Computed values

HSE06 hybrid DFT gives a pair made of Si-site P and a C vacancy (P_Si–V_C) in beta-carborundum (3C polytype, charge 0, spin 1/2, about Cs symmetry, nucleus: Si with 3 C at 1.87 to 1.89 Å, with the most spin) (remark: the isotropic part lacks core polarization) a ²⁹Si A-tensor principal component of least magnitude of -309 MHz, a ²⁹Si hyperfine parameter A2 (principal values ordered by magnitude) of -311 MHz and a largest-magnitude principal value of the ²⁹Si hyperfine tensor of -439 MHz.
HSE06 hybrid DFT gives a pair made of a substitutional Pt atom and a substitutional Te atom (Pt_Si–Te_Si) in elemental silicon (charge +1, spin 1/2, about Cs symmetry, nucleus: Si with 4 Si at 2.35 to 2.36 Å, 5.88 Å from the atom with the most spin, mean of 2 alike) (remark: the isotropic part lacks core polarization) a ²⁹Si A-tensor principal component of least magnitude of -19.3 MHz, a ²⁹Si hyperfine parameter A2 (principal values ordered by magnitude) of -19.9 MHz and a largest-magnitude principal value of the ²⁹Si hyperfine tensor of -32.0 MHz.
HSE06 hybrid DFT gives F on O's site next to N on O's site in Si2N2O (Cmc21) (charge +1, spin 1/2, about Cs symmetry, nucleus: Si with 4 N at 1.70 to 1.74 Å, 1.7 Å from the atom with the most spin, mean of 2 alike) (remark: the isotropic part lacks core polarization) a ²⁹Si A-tensor principal component of least magnitude of 30.8 MHz, a ²⁹Si hyperfine parameter A2 (principal values ordered by magnitude) of 33.2 MHz and a largest-magnitude principal value of the ²⁹Si hyperfine tensor of 33.9 MHz.
HSE06 hybrid DFT gives Y on Zr's site in ZrSiO4 (I41/amd) (charge 0, spin 1/2, about C1 symmetry, nucleus: Si with 4 O at 1.60 to 1.66 Å, 1.66 Å from the atom with the most spin) (remark: the defect's images may have set the spin's place; the isotropic part lacks core polarization) a ²⁹Si A-tensor principal component of least magnitude of 21.9 MHz, a ²⁹Si hyperfine parameter A2 (principal values ordered by magnitude) of 24.0 MHz and a largest-magnitude principal value of the ²⁹Si hyperfine tensor of 24.9 MHz.
HSE06 hybrid DFT gives a pair made of N-site C and Si on the N site (C_N–Si_N) in β-trisilicon tetranitride (P63/m, hexagonal) (charge -1, spin 1/2, on the N site with 3 Si at a mean 1.73 Å and the N site with 3 Si at a mean 1.73 Å, about C1 symmetry, nucleus: Si with 4 N at 1.69 to 1.74 Å, 3.05 Å from the atom with the most spin) (remark: this charge is never the stable one; the isotropic part lacks core polarization) a ²⁹Si A-tensor principal component of least magnitude of -48.2 MHz, a ²⁹Si hyperfine parameter A2 (principal values ordered by magnitude) of -48.4 MHz and a largest-magnitude principal value of the ²⁹Si hyperfine tensor of -55.2 MHz.
HSE06 hybrid DFT predicts that a pair made of Si-site Hf and Si-site Sn (Hf_Si–Sn_Si) in α-quartz silicon(IV) oxide (charge +1, spin 1/2, about C1 symmetry, nucleus: Si with 4 O at 1.59 to 1.63 Å, 3.71 Å from the atom with the most spin, mean of 2 alike) (remark: the isotropic part lacks core polarization) has a ²⁹Si A-tensor principal component of least magnitude of 0.80 MHz, a ²⁹Si hyperfine parameter A2 (principal values ordered by magnitude) of 1.84 MHz and a largest-magnitude principal value of the ²⁹Si hyperfine tensor of 2.04 MHz.
HSE06 hybrid DFT predicts that a pair made of Si-site B and Si on the Hf site (B_Si–Si_Hf) in hafnium(IV) silicate (I41/amd, tetragonal) (charge -2, spin 1/2, about Cs symmetry, nucleus: Si with 3 O at 1.75 to 1.80 Å, part of the defect and with the most spin) (remark: the isotropic part lacks core polarization) has a ²⁹Si A-tensor principal component of least magnitude of -2472 MHz, a ²⁹Si hyperfine parameter A2 (principal values ordered by magnitude) of -2475 MHz and a largest-magnitude principal value of the ²⁹Si hyperfine tensor of -2623 MHz.